r2SCAN+rVV10 gives TlSrAsS4 [P2_1/m] a hole effective mass along the b axis of 0.70 m₀, a mh at 6° to the (001) plane normal of 0.93 m₀ and a hole effective mass at 6° from the a axis of 1.5 m₀. HSE06 predicts that RuAsSe [P2_1/c] has a theoretical direct gap Eg^dir of 1.59 eV and a theoretical band gap with SOC of 1.23 eV. r2SCAN shifted to the HSE06 gap gives PmSm4N5 [I4] a static index of refraction (electronic only) of 3.50, an electronic dielectric constant of 12.3, a 589 nm refractive index of 2.76, a zero-frequency electronic birefringence Δn(0) of 0.119, a refractive-index anisotropy at 589 nm of 0.033 and a direct absorption onset at α = 1 μm⁻¹ of 0.86 eV. r2SCAN+rVV10 predicts that Na2LiGaI4 [P2/m] has an average QTAIM charge of Na of 0.86 e, an average QTAIM charge of Li of 0.92 e, an average QTAIM charge of Ga of 0.55 e and an average QTAIM charge of I of -0.80 e. HSE06 predicts that Na2PbNpS4 [P2/m] has a theoretical band gap Eg of 1.68 eV. r2SCAN predicts that LaAlSi [P-6m2] has a reflectance (λ = 450 nm) of 41 %, a reflectance (λ = 550 nm) of 42 %, a reflectance (λ = 633 nm) of 52 % and a reflectance (λ = 650 nm) of 55 %. r2SCAN gives Ni2InSe2S [Cc] an electric field gradient Vzz at In of -4.17 ×10²¹ V/m², an In quadrupolar asymmetry parameter ηQ of 0.56, an In NQCC (absolute value) of 77.8 MHz, a maximum indium nuclear quadrupole resonance (NQR) frequency of 12.6 MHz, an electric field gradient Vzz at S of 5.51 ×10²¹ V/m² and a S quadrupolar asymmetry parameter ηQ of 0.23. HSE06 gives CsNpTe2 [R-3m] a theoretical direct gap Eg^dir of 1.66 eV.